Calculated properties

Cs2GeClBr3 [Immm, #71]
functional: SCAN+rVV10
directionally averaged hole effective mass (harmonic mean): 0.175 m0

Lu3Ta2N5O2 [I4/mmm, #139]
functional: r2SCAN meta-GGA
average volume per atom: 13.0 Å3/atom

Mg2ZnAs2 [Ibam, #72]
functional: HSE06 hybrid DFT
remark: doubtful
calculated Eg^dir: 0.393 eV

ZrPo [P63/mmc, #194], uniaxially strained by +1.5% along [1-100]
functional: r2SCAN meta-GGA
remark: without LO-TO splitting
highest optical phonon frequency at Γ: 166 cm⁻¹

TaNb2Si3Ge3 [C2, #5]
functional: SevenNet-l3i5 (machine-learned potential)
lowest optical-branch frequency at the BZ center (negative for an imaginary mode): 110.6 cm⁻¹

Ca2TiSnPN3 [Pm]
functional: r2SCAN meta-GGA
average volume per atom: 14.9 Å3/atom

CsLiO2 [C2/c]
functional: DFT-LDA
remark: doubtful: it includes the strain energy of another functional's geometry
E_f: -1.53 eV atom⁻¹

NaLiCa2Br6 [R3, #146]
functional: HSE06 hybrid DFT
average volume per atom: 30.0 Å3/atom